When LiBiSi2O6 [C2/c] is calculated with r²SCAN, the ΔE<sub>f</sub> is -2.47 eV atom⁻¹.
We ran r²SCAN+rVV10 on Ca3Ga3N5 [P-1] and found that its ΔE<sub>f</sub> is -0.90 eV atom⁻¹.
When AgCu<sub>24</sub>Ti<sub>3</sub>Mo<sub>4</sub>Se<sub>32</sub> [I-42m] is calculated with r²SCAN, the ΔE<sub>f</sub> is -0.46 eV atom⁻¹.
When SrAs2 [P21/m] is calculated with r²SCAN+rVV10, the ΔE<sub>f</sub> is -0.92 eV atom⁻¹.
When Nb<sub>27</sub>O (niobium oxide) [I4/mmm] (no spin) is calculated with r²SCAN, the ΔE<sub>f</sub> is -0.16 eV atom⁻¹.
When ordered AgIn<sub>0.75</sub>Al<sub>0.25</sub>Se<sub>2</sub>O<sub>8</sub> [C2/m] is calculated with r²SCANh, the ΔE<sub>f</sub> is -0.95 eV atom⁻¹.
We ran r²SCAN on Ca<sub>3</sub>La<sub>3</sub>(BO<sub>3</sub>)<sub>5</sub> [P6<sub>3</sub>mc] and found that its ΔE<sub>f</sub> is -3.27 eV atom⁻¹.
We ran r²SCAN on TlDy<sub>6</sub>S<sub>4</sub> (thallium dysprosium sulfide) [Cmcm] and found that its ΔE<sub>f</sub> is -1.80 eV atom⁻¹.
When Y(SeH)<sub>2</sub>Br [P2<sub>1</sub>/m] is calculated with r²SCAN, the ΔE<sub>f</sub> is -1.07 eV atom⁻¹.
We ran r²SCAN+rVV10 on ReMo$_7$S$_{16}$ [Amm2, orthorhombic] and found that its ΔE<sub>f</sub> is -0.91 eV atom⁻¹.
When the Ca-Sc-Bi compound CaScBi [I4/mmm] is calculated with r²SCAN+rVV10, the ΔE<sub>f</sub> is -0.83 eV atom⁻¹.
We ran r²SCAN on Nd<sub>2</sub>Si<sub>2</sub>O<sub>7</sub> [Fd-3m] and found that its ΔE<sub>f</sub> is -3.12 eV atom⁻¹.
We ran GGA-PBEsol on Cr<sub>2</sub>B<sub>3</sub> (chromium boride) [Cmcm] and found that its ΔE<sub>f</sub> is -0.48 eV atom⁻¹.
When InAsSe [Pnma] is calculated with HSE06+D3, the ΔE<sub>f</sub> is -0.36 eV atom⁻¹.
We ran r²SCAN+rVV10 on La<sub>2</sub>Rh<sub>3</sub>Si<sub>5</sub> (lanthanum rhodium silicide) [Ibam] and found that its ΔE<sub>f</sub> is -1.01 eV atom⁻¹.
When the Y-Zr compound YZr<sub>5</sub> [P-62m] is calculated with r²SCAN, the ΔE<sub>f</sub> is 0.05 eV atom⁻¹.
When LaY<sub>2</sub>Ge<sub>4</sub> (lanthanum yttrium germanide) [Immm] is calculated with r²SCAN, the ΔE<sub>f</sub> is -0.87 eV atom⁻¹.
We ran r²SCAN+rVV10 on Rh<sub>7</sub>TaSe<sub>36</sub>Cl<sub>24</sub> [P1] and found that its ΔE<sub>f</sub> is -0.49 eV atom⁻¹.
When the La-Pt compound LaPt<sub>5</sub> [P6/mmm] is calculated with r²SCAN, the ΔE<sub>f</sub> is -0.83 eV atom⁻¹.
When NaLa<sub>20</sub>Ag<sub>3</sub>S<sub>32</sub> (sodium lanthanum silver sulfide) [I-4] is calculated with r²SCANh, the ΔE<sub>f</sub> is -2.35 eV atom⁻¹.
We ran r²SCAN on LiSrGaN<sub>2</sub> (lithium strontium gallium nitride) [P2<sub>1</sub>/c] and found that its ΔE<sub>f</sub> is -0.74 eV atom⁻¹.
We ran HSEsol on Mg8Cd8Te3Se12S [C2] and found that its ΔE<sub>f</sub> is -1.01 eV atom⁻¹.
When Mo2Ir2PtB5 [Imm2] is calculated with r²SCAN, the ΔE<sub>f</sub> is -0.38 eV atom⁻¹.
We ran HSEsol on RbGe<sub>26</sub>Te<sub>27</sub> [Fm-3m] (no spin) and found that its ΔE<sub>f</sub> is -0.06 eV atom⁻¹.
We ran GGA-PBEsol on ZrNb<sub>2</sub>C<sub>3</sub> (zirconium niobium carbide) [Immm] and found that its ΔE<sub>f</sub> is -0.73 eV atom⁻¹.
We ran r²SCAN on the Pd-Au-Cd compound Pd<sub>7</sub>Au<sub>4</sub>Cd [P-1] and found that its ΔE<sub>f</sub> is -0.18 eV atom⁻¹.
When Li6ZnGa2 [R-3m] is calculated with r²SCAN, the ΔE<sub>f</sub> is -0.24 eV atom⁻¹.
Experimentally, ZrSiO4 (phase not stated) has a formation enthalpy of -2034.7 kJ/mol (298 K). When reidite (ZrSiO<sub>4</sub>) is calculated with HSE, the ΔE<sub>f</sub> is -3.21 eV atom⁻¹.
We ran HSE on X2-Sc<sub>2</sub>SiO<sub>5</sub> and found that its ΔE<sub>f</sub> is -3.44 eV atom⁻¹.
When MgTaN<sub>2</sub> (magnesium tantalum nitride) [I4<sub>1</sub>/amd] is calculated with r²SCAN, the ΔE<sub>f</sub> is -1.29 eV atom⁻¹.
We ran r²SCAN+rVV10 on Cs<sub>4</sub>SBr<sub>2</sub> [I4<sub>1</sub>/amd] and found that its ΔE<sub>f</sub> is -1.65 eV atom⁻¹.
When CdSiN<sub>2</sub> [Pna2<sub>1</sub>] is calculated with r²SCANh, the ΔE<sub>f</sub> is -0.75 eV atom⁻¹.